Simulation summary

Ru(0001), with a quarter layer of O in hcp hollows (2×2), MoF6 adsorbed, 1.01 nm² cell; r2SCAN+rVV10; minimum interatomic distance between Mo of the adsorbed molecule and Ru of the substrate surface 2.75 Å; minimum interatomic distance between Mo of the adsorbed molecule and O of the substrate surface 2.13 Å; minimum interatomic distance between F of the adsorbed molecule and Ru of the substrate surface 2.10 Å; maximum Mo-F bond elongation upon adsorption 18 %; net Bader charge on the adsorbed molecule -0.90 e